DFT results

compound & symmetry & case & functional & remark & result \\
\hline
RbHfF$_{5}$ & No. 2 & - & PBE0 & without LO-TO splitting & top optical phonon 588 cm-1 \\
KSc$_{2}$Te$_{4}$ & No. 166 & - & r²SCAN & - & energy of formation -1.32 eV/atom \\
Bi$_{4}$As$_{4}$O$_{11}$S & No. 7 & (12$\bar{1}$)-oriented surface & r2SCAN+D4 & - & surface energy 0.55 J/m2 \\
NdDy$_{9}$Bi$_{2}$Pt$_{2}$Sn$_{7}$Si$_{3}$O$_{42}$ & No. 164 & - & a learned potential, on a structure that the potential relaxed and DFT didn't & - & volume by a learned potential, on a structure that it relaxed and DFT didn't 12.01 Å³ per atom; formation energy by a learned potential, on a structure that it relaxed and DFT didn't -2.711 eV per atom; energy above rivals by a learned potential, on a structure that it relaxed and DFT didn't 68 meV per atom \\
TlGeTaO$_{5}$ & No. 15 & - & r²SCAN & - & volume 14.3 Å³/atom \\
LuTi2B4C & R-3m & (0001) surface & r²SCAN & - & surface energy 3.27 J/m2 \\
SrCrO2 & P4/mmm & - & r2SCAN+U & - & volume 13.6 Å³/atom \\
TiSnF$_{6}$ & No. 1 & - & r²SCAN & - & largest longitudinal piezoelectric stress coefficient 1.82 C/m²; largest longitudinal piezoelectric voltage coefficient 124.3 mV m/N; largest coupling of a longitudinal thickness vibration 16.8 %; largest transverse coefficient e31,f of a clamped film 1.80 C/m² \\
BiSbTe & No. 156 & - & HSE06, intrinsic part, bands filled at 300 K & - & spin Hall conductivity in HSE06 536 ħ/e S/cm; spin Hall conductivity in HSE06 with the spin along its own flow 268 ħ/e S/cm \\
Ca$_{3}$AgSn$_{3}$ & No. 12 & - & r²SCAN & - & net moment 0.00 μB/atom \\
Ba3SrO4 & I4/mmm & wavelength: 248, thickness: 2000, diameter: 80, bias: 5, gap: HSE06, bands: semilocal & HSE06, with r2SCAN's spin-orbit correction & - & calculated band gap in the photodiode 3.41 eV \\
Rh$_{2}$Si & No. 189 & (20$\bar{2}$1)-oriented surface & r²SCAN & - & surface energy 1.96 J/m2 \\